Simulation summary

Formula & Case & Theory & net charge of the reacting O atom from Bader analysis of the transition state [e] & net charge of the reacting Si atom from Bader analysis of the transition state [e] \\
\hline
α-cristobalite SiO2(101) with single silanols (one OH per surface Si) at 4.9 per nm² & reaction O-H* + SiH(NMe2)3 → O-Si(NMe2)3* + H2 (first ligand exchange), slab model with a 1.63 nm² lateral cell & r2SCAN+rVV10 & -1.56 & 3.15 \\